Formula  Symmetry  Case  Functional  Remark  Result
sulfur-doped GaP (F-43m) with a dopant concentration of 7.7×10²⁰ atoms/cm³ (3.12% of the phosphorus replaced)  -  periodic array of neutral dopants, at the undoped r2SCAN lattice, no spin-orbit coupling  TASK on r2SCAN geometries  not checked against measurements; the sampled k-points may miss some valleys  E_F − E_CBM of the pure host at equal electron concentration with a homogeneous compensating background charge 0.225 eV
interstitial O in the Cu(100) subsurface  -  the most weakly bound atom of an adsorbed layer of 5.1 O atoms/nm² (3 per cell), with the others left on the surface, most stable site up to 2.15 Å deep  BEEF-vdW on rescaled rev-vdW-DF2 geometries  the same calculation in rev-vdW-DF2 missed its lab check on pure metals  E − E(O on surface) 1.06 eV
MoH2Cp2 adsorbed on Mo(110) precovered with 11.4 O per nm²  -  1.75 nm² cell  rev-vdW-DF2  an adsorbate's ring lies on the surface, and has nearly left its metal; the layer has a lower arrangement that the search missed  net adsorbate charge (Bader partitioning of the electron density) -0.17 e; work function change upon adsorption, ΔΦ -1.20 eV
hexagonal Re (rhenium)  P63/mmc, #194  freestanding 1.05-nm-thick (10-11)-oriented thin film, 10 atomic layers, both faces Re-terminated and cut 0.35 Å above the next layer  PBEsol on rescaled r2SCAN geometries  not checked against measurements  formation energy per atom relative to the parent bulk crystal at 0 K 0.639 eV/atom; excess energy normalized by the nominal surface area at 0 K 3.69 J/m2
Ta3N5  Cmcm  Pb on Ta's site, on the 8f site with 6 N neighbours at a mean 2.09 Å  hybrid DFT (HSE06)  a charge may not be stable; not checked against measurements  lowest charge state that is stable -3 e
As_Ti in C49-TiSi2(021) (Si termination, site depth 1.0 Å)  -  axes a < c < b, As relaxes off the site  BEEF-vdW on rescaled rev-vdW-DF2 geometries  the same calculation in rev-vdW-DF2 missed its lab check on pure metals; the real surface would probably be partly covered by its own adatoms; reference state: metastable, as a structure with a displaced host atom lies lower  E_segr from a like site at 4.5 Å depth to this site (negative if exothermic) -2.08 eV
single-layer TaOF2 with the NbOI2-type structure  -  relaxed from a polar start  DFT (PBEsol)  the same calculation in r2SCAN+rVV10 missed its lab check; it has no polar well  metal off-centering along the M–O chain direction 0.000 Å
pristine (110) surface of rutile GeO2  -  ordered monolayer of the carboxylic acid C13H26O2 (R-COOH → RCOO* + H*, R = dodecyl, H* on a surface anion), 4.2 molecules per nm², 3 per cell  r2SCAN+rVV10 on rev-vdW-DF2 geometries  not checked against measurements; sensitive to the slab's thickness; protons moved, so the layer isn't quite the equation's product  reaction energy per molecule relative to the uncoated surface and gas-phase molecules (negative = favorable) -2.97 eV